| Compound | System | Method | Remark | Result |
|---|---|---|---|---|
| complex of one oxygen vacancy and 2 fluorine atoms near the a-HfO₂/a-SiO₂ interface | 2.0 Å deep in a-HfO₂, measured from interface 1 | r²SCAN | one site in one model; not checked against measurements | binding energy (positive if bound) relative to 2 free F atoms (charge 0 before and after) 12.59 eV; binding energy (positive if bound) relative to 2 free F atoms (Fermi level at the CBM of amorphous HfO2) 11.53 eV |
| the gas-phase ion-pair formation e⁻ + W(NtBu)(NMe2)2 → W(NtBu)(NMe2)⁻ + NMe2⁺ (rearranged) + e⁻ | - | PBE0-D3(BJ)//ωB97X-D3(BJ) | not checked against measurements; a ground state's spin is unsure | thermochemical threshold energy at 0 K 8.86 eV |